Simulation summary

Within r²SCAN, Mg2HgCdS4 (I-42m) is found to have a mean on site force constant (Mg) of 109 N/m, a mean on site force constant (Hg) of 70 N/m, a mean on site force constant (Cd) of 97 N/m and a mean on site force constant (S) of 123 N/m.
Holes in TlDyS2 (R-3m) was studied in r2SCAN + spin-orbit coupling, where its Seebeck coefficient at 900 K (doping 1e+18 per cm³) equals 524 μV/K, its Seebeck coefficient at 900 K (doping 1e+19 per cm³) equals 329 μV/K and its Seebeck coefficient at 900 K (doping 1e+20 per cm³) equals 152 μV/K.
Within HSE06 + spin-orbit coupling, positive charge carriers (holes) in AgZnInSe3 (Cm) is found to have a Seebeck coefficient at 600 K (doping 1e+18 per cm³) of 622 μV/K, a Seebeck coefficient at 600 K (doping 1e+19 per cm³) of 424 μV/K, a Seebeck coefficient at 600 K (doping 1e+20 per cm³) of 227 μV/K and a Seebeck coefficient at 600 K (doping 1e+21 per cm³) of 59 μV/K.
FeNbO4 (C2/m) was studied in r2SCAN+U, where its mean on site force constant (Fe) equals 245 N/m, its mean on site force constant (Nb) equals 554 N/m and its mean on site force constant (O) equals 223 N/m.